SiOCH, modeled as methylated amorphous SiO$_{2}$ with 2.8 Si-CH$_{3}$ and 1.4 OH per nm², (2,4-dimethylpentadienyl)(ethylcyclopentadienyl)ruthenium adsorbed on a full inhibitor layer of bis(dimethylamino)dimethylsilane (bound by SiMe2(NMe2)2 + H* → SiC4H12N* + C2H7N; 0.7 per nm²), 1.45 nm² periodic slab, gas held at 10 Pa
functional: transition-state theory on HSE06-D3(BJ)//r2SCAN+rVV10
remark: not checked against measurements; one patch of a glass that a learned potential made; the slab may have a lower form; with estimated vibrations
lg θ$_{eq}$ for molecular adsorption at 250 °C, with no reactions considered: -7.9